one Ir adatom on a bare (001)-oriented surface of the tetragonal W2N polymorph with the β-Mo2N crystal structure | transition-state theory on r2SCAN+rVV10 with rev-vdW-DF2's prefactor (remark: this method missed its lab check on barriers; the adatom is metastable, as it's lower once it enters or rearranges the surface; the slab's magnetism may be an artefact; the surface is metastable, as it has a lower form) | hop frequency per pathway in the second easiest direction at 25 °C 1.7e-13 s⁻¹ | hop frequency per pathway in the second easiest direction at 100 °C 1.6e-08 s⁻¹ | hop frequency per pathway in the second easiest direction at 250 °C 0.0072 s⁻¹ | hop frequency per pathway in the second easiest direction at 400 °C 10 s⁻¹
a single Au adatom on bare GaN(10-10) | transition-state theory on r2SCAN+rVV10 (remark: this method missed its lab check on barriers) | hop frequency per pathway in the second easiest direction at 25 °C 0.33 s⁻¹ | hop frequency per pathway in the second easiest direction at 100 °C 140 s⁻¹ | hop frequency per pathway in the second easiest direction at 250 °C 140000 s⁻¹ | hop frequency per pathway in the second easiest direction at 400 °C 6.3e+06 s⁻¹
isolated Ni_ad on Cl:Si(100)-(2×1) (one Si–Cl bond per dimer atom) | transition-state theory on HSE06//r2SCAN+rVV10 with r2SCAN+rVV10's prefactor (remark: the same calculation in r2SCAN+rVV10 missed its lab check on barriers; it lies within the top layers, so is no ordinary adatom) | hop frequency per pathway in the second easiest direction at 25 °C 2.9e-07 s⁻¹ | hop frequency per pathway in the second easiest direction at 100 °C 0.0022 s⁻¹ | hop frequency per pathway in the second easiest direction at 250 °C 59 s⁻¹ | hop frequency per pathway in the second easiest direction at 400 °C 17000 s⁻¹
a single Ru adatom on W(211) | transition-state theory on PBEsol (remark: the same calculation in r2SCAN+rVV10 missed its lab check on barriers) | hop frequency per pathway in the second easiest direction at 25 °C 8.4e-23 s⁻¹ | hop frequency per pathway in the second easiest direction at 100 °C 6.5e-16 s⁻¹ | hop frequency per pathway in the second easiest direction at 250 °C 4.7e-08 s⁻¹ | hop frequency per pathway in the second easiest direction at 400 °C 0.0011 s⁻¹
single silver adatom on a bare AlN(10-10) surface | transition-state theory on r2SCAN+rVV10 (remark: this method missed its lab check on barriers; a lower route may have been missed) | hop frequency per pathway in the second easiest direction at 25 °C 56 s⁻¹ | hop frequency per pathway in the second easiest direction at 100 °C 8400 s⁻¹ | hop frequency per pathway in the second easiest direction at 250 °C 2.5e+06 s⁻¹ | hop frequency per pathway in the second easiest direction at 400 °C 5.9e+07 s⁻¹
single Pt adatom on the Ni(110) surface | transition-state theory on RPBE (remark: the same calculation in r2SCAN+rVV10 missed its lab check on barriers) | hop frequency per pathway in the second easiest direction at 25 °C 9.3e-14 s⁻¹ | hop frequency per pathway in the second easiest direction at 100 °C 1.1e-08 s⁻¹ | hop frequency per pathway in the second easiest direction at 250 °C 0.0071 s⁻¹ | hop frequency per pathway in the second easiest direction at 400 °C 12 s⁻¹
homoepitaxial Co adatom on Co(10-10) | transition-state theory on RPBE (remark: the same calculation in r2SCAN+rVV10 missed its lab check on barriers) | hop frequency per pathway in the second easiest direction at 25 °C 0.00096 s⁻¹ | hop frequency per pathway in the second easiest direction at 100 °C 1.2 s⁻¹ | hop frequency per pathway in the second easiest direction at 250 °C 3800 s⁻¹ | hop frequency per pathway in the second easiest direction at 400 °C 330000 s⁻¹
a single Rh adatom on Mo(110), with half a layer of O in threefold hollows (2×1) | transition-state theory on RPBE with r2SCAN+rVV10's prefactor (remark: the same calculation in r2SCAN+rVV10 missed its lab check on barriers; the adatom is metastable, as it's lower once it enters or rearranges the surface; the prefactor is assumed, and may be tenfold off) | hop frequency per pathway in the second easiest direction at 25 °C 5.9e-10 s⁻¹ | hop frequency per pathway in the second easiest direction at 100 °C 1.3e-05 s⁻¹ | hop frequency per pathway in the second easiest direction at 250 °C 1.2 s⁻¹ | hop frequency per pathway in the second easiest direction at 400 °C 690 s⁻¹